DFT results

The band of the antisymmetric deformation of CH3 bonded to Si (6 modes per cell) at the reacting site before the step O-SiMe3* + MgCp2 → O-Mg(C5H5)* + Si(C5H5)Me3 (earlier: SiMe3(NMe2) binds at O-H and loses NMe2 as HNMe2) on α-cristobalite SiO₂(101) surface with 4.9 single silanol groups per nm² (slab model with a cell area of 1.6 nm²) was studied in r2SCAN+rVV10 (remark: not checked against measurements), where its IIR per cell (E ⊥ surface) equals 9.0 km/mol.